TaLiO3 (Pnma, No. 62) by r²SCAN -> calculated density 7.72 g/cm3, energy above the convex hull of competing phases 111 meV/atom, cohesive energy 6.45 eV atom⁻¹; vs measured: TaLiO3 (R3c): density = 7450 kg/m³ (single crystal, trigonal 3m)
RhMg2 (I4/mmm, No. 139) by OFR2 -> calculated density 5.07 g/cm3, DOS(E_F) 0.31 per eV per atom
HfAu (P4/nmm) by GGA-PBEsol -> calculated density 16.55 g/cm3, energy above the convex hull of competing phases -19 meV/atom, DOS(E_F) 0.51 per eV per atom
WV4Ti (C2/m, No. 12) by r²SCAN -> calculated density 8.22 g/cm3, energy above the convex hull of competing phases 22 meV/atom, cohesive energy 5.24 eV atom⁻¹, DOS(E_F) 0.82 per eV per atom